compound & case & method & remark & HOMO level of the slab's upper half relative to vacuum [eV] & LUMO level of the upper half of the slab relative to vacuum [eV] \\
\hline
HCl-adsorbed anatase TiO$_2$(101) (7.8 HCl/nm², initially bare) & periodic surface cell, 1.16 nm² in area & HSE06//r2SCAN+rVV10 & - & -8.77 & -5.53 \\
rearranged form of amorphous HfO2 with F & periodic surface cell, 1.20 nm² in area & HSE06//r2SCAN+rVV10 & one patch of a glass that a learned potential made & -9.11 & -2.83 \\
initially bare AlN(10-10), after adsorbing 9.7 HCl per nm² & 0.93 nm² cell & HSE06//r2SCAN+rVV10 & a rebuilt layer, which a real surface needn't reach & -9.02 & -3.33 \\
otherwise bare amorphous InGaZnO$_4$ slab carrying 6.0 adsorbed HCl per nm² & periodic surface cell, 1.16 nm² in area & r2SCAN+rVV10 & a rebuilt layer, which a real surface needn't reach; one patch of a glass that a learned potential made & -7.63 & -5.53 \\
NH$_2$/NH-terminated β-Si$_3$N$_4$(0001) (6.0/6.0 per nm²) after swapping 0.7 NH$_2$ per nm² for F & periodic surface cell, 1.50 nm² in area & r2SCAN+rVV10 & - & -4.57 & -0.54 \\
a rearranged form of bare β-Ga2O3(010), after adsorbing 5.1 HF per nm² & 1.37 nm² cell & r2SCAN+rVV10 & a rebuilt layer, which a real surface needn't reach & -8.40 & -4.24 \\